Task: estimate the DFT (r2SCAN) result for a pair made of an oxygen interstitial and an yttrium dopant on an aluminum site in α-alumina (most stable geometry for each charge state) (remark: not checked against measurements).
Answer: relaxation volume ΔV_rel of the 0 charge state 23.2 Å³, biaxial strain coefficient of the formation energy, (001) plane, tensile strain positive, charge state q = 0 -695 meV/%, strain sensitivity of the defect formation energy under [100] uniaxial tensile stress, signed minimum over orientations (q = 0) -370 meV/% and highest slope of formation energy vs. tensile strain among defect orientations, uniaxial stress along [100], charge 0 -151 meV/%

Q: What does DD-r2SCAN give for a pair made of a zinc dopant on a gallium site and a calcium dopant on a gallium site in beta-gallium oxide (space group C2/m) (most stable geometry for each charge state) (remark: the pair may not be bound; not checked against measurements)?
A: The relaxation volume of the defect with charge -2, electron chemical potential at the VBM is 16.0 Å³, the relaxation volume in charge state -2 with the Fermi level at the conduction band minimum is 1.6 Å³, the rate of change of the formation energy with equibiaxial tensile strain in (001), charge -2, Fermi level at the top of the valence band is -306 meV/% and the ∂E_form/∂ε for [100] uniaxial loading with free lateral relaxation, tensile strain positive, charge -2, Fermi energy at the VBM is -63 meV/%.

Task: estimate the DFT (r2SCAN) result for Fe on Ga's site next to Ge on Ga's site in wurtzite GaN (space group P63mc) (in its lowest form at each charge) (remark: not checked against measurements).
Answer: relaxation volume of the defect with charge +1, electron chemical potential at the VBM 0.4 Å³, relaxation volume in charge state +1 with the Fermi level at the conduction band minimum 6.1 Å³, rate of change of the formation energy with equibiaxial tensile strain in (001), charge +1, Fermi level at the top of the valence band -37 meV/%, rate of change of the formation energy with uniaxial-stress tensile strain along [100], q = +1, Fermi energy at the valence band edge, lowest value over orientations -13 meV/% and formation energy change per unit tensile strain under [100] uniaxial stress, highest value over orientations, q = +1, E_F at the valence band maximum -11 meV/%

Task: estimate the DFT-PBEsol result for S on Si's site next to a vacancy of Si in 3C-SiC (space group F-43m) (in the lowest form on its migration path) (remark: not checked against measurements).
Answer: relaxation volume ΔV_rel of the 0 charge state -2.9 Å³

Task: estimate the hybrid DFT (HSE06) result for S on O's site next to Sn on Si's site in α-quartz SiO2 (space group P3221) (in its lowest form at each charge) (remark: not checked against measurements).
Answer: relaxation volume ΔV_rel of the 0 charge state 40.4 Å³, biaxial strain coefficient of the formation energy, (001) plane, tensile strain positive, charge state q = 0 -152 meV/%, strain sensitivity of the defect formation energy under [100] uniaxial tensile stress, signed minimum over orientations (q = 0) -108 meV/% and highest slope of formation energy vs. tensile strain among defect orientations, uniaxial stress along [100], charge 0 -30 meV/%

Task: estimate the DD-r2SCAN result for a pair made of interstitial fluorine and a barium dopant on a hafnium site in baddeleyite-type hafnium oxide (most stable geometry for each charge state) (remark: not checked against measurements).
Answer: relaxation volume of the defect with charge -1, electron chemical potential at the VBM 18.6 Å³, relaxation volume in charge state -1 with the Fermi level at the conduction band minimum 17.3 Å³, rate of change of the formation energy with equibiaxial tensile strain in (001), charge -1, Fermi level at the top of the valence band -476 meV/% and ∂E_form/∂ε for [100] uniaxial loading with free lateral relaxation, tensile strain positive, charge -1, Fermi energy at the VBM -127 meV/%

Q: What does DFT (r2SCAN) give for a nitrogen-vacancy complex in diamond-cubic germanium (most stable geometry for each charge state)?
A: The relaxation volume of the defect with charge -2, electron chemical potential at the VBM is -33.7 Å³, the relaxation volume in charge state -2 with the Fermi level at the conduction band minimum is -48.6 Å³, the lower bound over defect orientations of the formation energy change per unit tensile biaxial strain in the (001) plane, charge -2, Fermi level at VBM is 175 meV/%, the biaxial strain coefficient of the defect formation energy ((001) plane, tensile positive), highest value over all orientations, charge state -2, Fermi energy at the valence-band edge is 240 meV/%, the rate of change of the formation energy with uniaxial-stress tensile strain along [110], q = -2, Fermi energy at the valence band edge, lowest value over orientations is 37 meV/% and the formation energy change per unit tensile strain under [110] uniaxial stress, highest value over orientations, q = -2, E_F at the valence band maximum is 199 meV/%.

Task: estimate the RPBE result for a niobium-vacancy complex in fcc silver (most stable configuration on the diffusion path) (remark: a rival form or path lies close; the same calculation in PBEsol missed its lab check).
Answer: defect relaxation volume -3.3 Å³

Q: What does hybrid DFT (HSE06) give for a pair made of an antimony dopant on a germanium site and an arsenic dopant on a germanium site in rutile germanium dioxide (space group P42/mnm) (most stable geometry for each charge state) (remark: the pair may not be bound; not checked against measurements)?
A: The relaxation volume of the defect with charge +2, electron chemical potential at the VBM is 6.6 Å³, the relaxation volume in charge state +2 with the Fermi level at the conduction band minimum is 23.5 Å³, the rate of change of the formation energy with equibiaxial tensile strain in (001), charge +2, Fermi level at the top of the valence band is -123 meV/% and the ∂E_form/∂ε for [100] uniaxial loading with free lateral relaxation, tensile strain positive, charge +2, Fermi energy at the VBM is -34 meV/%.

Q: What does DD-r2SCAN give for a pair made of a vacancy on the beryllium sublattice and a boron dopant on a beryllium site in wurtzite beryllium oxide (most stable geometry for each charge state) (remark: not checked against measurements)?
A: The relaxation volume of the defect with charge +1, electron chemical potential at the VBM is 0.5 Å³, the relaxation volume in charge state +1 with the Fermi level at the conduction band minimum is 8.6 Å³, the rate of change of the formation energy with equibiaxial tensile strain in (001), charge +1, Fermi level at the top of the valence band is 51 meV/%, the rate of change of the formation energy with uniaxial-stress tensile strain along [100], q = +1, Fermi energy at the valence band edge, lowest value over orientations is -6 meV/% and the formation energy change per unit tensile strain under [100] uniaxial stress, highest value over orientations, q = +1, E_F at the valence band maximum is 39 meV/%.

Q: What does DD-r2SCAN give for a pair made of a nitrogen dopant on an oxygen site and an aluminum dopant on an yttrium site in cubic yttrium oxide (most stable geometry for each charge state) (remark: not checked against measurements)?
A: The relaxation volume of the defect with charge +2, electron chemical potential at the VBM is -4.2 Å³ and the relaxation volume in charge state +2 with the Fermi level at the conduction band minimum is 5.1 Å³.

Task: estimate the DFT (r2SCAN) result for a pair made of a niobium dopant on a zirconium site and a nitrogen dopant on an oxygen site in monoclinic zirconia (space group P21/c) (most stable geometry for each charge state) (remark: not checked against measurements).
Answer: relaxation volume ΔV_rel of the 0 charge state -2.4 Å³, biaxial strain coefficient of the formation energy, (001) plane, tensile strain positive, charge state q = 0 67 meV/% and formation energy change per unit tensile strain under [100] uniaxial stress, defect charge 0 14 meV/%

Task: estimate the hybrid DFT (HSE06) result for a pair made of a silicon dopant on a boron site and a magnesium dopant on a boron site in c-boron nitride (most stable geometry for each charge state) (remark: not checked against measurements).
Answer: relaxation volume of the defect with charge +1, electron chemical potential at the VBM 16.5 Å³, relaxation volume in charge state +1 with the Fermi level at the conduction band minimum 17.0 Å³, lower bound over defect orientations of the formation energy change per unit tensile biaxial strain in the (001) plane, charge +1, Fermi level at VBM -660 meV/%, biaxial strain coefficient of the defect formation energy ((001) plane, tensile positive), highest value over all orientations, charge state +1, Fermi energy at the valence-band edge -622 meV/%, rate of change of the formation energy with uniaxial-stress tensile strain along [110], q = +1, Fermi energy at the valence band edge, lowest value over orientations -347 meV/% and formation energy change per unit tensile strain under [110] uniaxial stress, highest value over orientations, q = +1, E_F at the valence band maximum -281 meV/%

Q: What does hybrid DFT (HSE06) give for a pair made of a zirconium dopant on an aluminum site and a zirconium dopant on an aluminum site in wurtzite aluminum nitride (most stable geometry for each charge state) (remark: the spin is unsure; not checked against measurements)?
A: The relaxation volume ΔV_rel of the 0 charge state is 17.8 Å³, the biaxial strain coefficient of the formation energy, (001) plane, tensile strain positive, charge state q = 0 is -546 meV/%, the strain sensitivity of the defect formation energy under [100] uniaxial tensile stress, signed minimum over orientations (q = 0) is -197 meV/% and the highest slope of formation energy vs. tensile strain among defect orientations, uniaxial stress along [100], charge 0 is -192 meV/%.

Q: What does DFT (r2SCAN) give for Ar migration by the interstitial mechanism in CoAl (space group Pm-3m) (at the highest saddle for diffusion in three dimensions, Ar next to 3 Co and 2 Al) (remark: run without spin, though r2SCAN would give the crystal moments; rough, from a coarse k-mesh)?
A: The defect relaxation volume is 27.4 Å³.

Task: estimate the DFT (r2SCAN) result for interstitial hafnium in sinoite (disilicon dinitride oxide) (most stable configuration on the diffusion path) (remark: not checked against measurements).
Answer: relaxation volume of the defect with charge +2, electron chemical potential at the VBM 1.9 Å³ and relaxation volume in charge state +2 with the Fermi level at the conduction band minimum 23.2 Å³